## (100) TiPdSi2 surface in Pmn2_1, thickness t = 7.8 Å
DFT-PBE results
work function: 4.5 eV

## In4Se3S in C2/m, 2D sheet, layer count 1
DFT (LDA) results
remark: doubtful
ionization energy: 6.3 eV